Computed values

| formula | system | theory | remark | stable charge across the gap of amorphous In2O3 [e] |
|---|---|---|---|---|
| defect complex V_O + 2 F near the heterointerface of an amorphous HfO2 film on amorphous In2O3 | 2.4 Å into the amorphous In2O3 from interface 1 | r2SCAN meta-GGA | one site in one model; shallow levels aren't counted | 0.00 |